Computed values

crystal; case; method; Pt 5d contribution to the orbital occupied by the extra electron in the rearranged anion [%]; Pt 6s contribution to the orbital occupied by the extra electron in the rearranged anion [%]; C 2p contribution to the orbital occupied by the extra electron in the rearranged anion [%]; root-mean-square radius of the orbital occupied by the excess electron in the rearranged anion [Å]
gaseous Pt(MeCp)Me; name: methyl(methylcyclopentadienyl)platinum; ωB97M-V//ωB97X-D3(BJ); 52; 24; 22; 1.8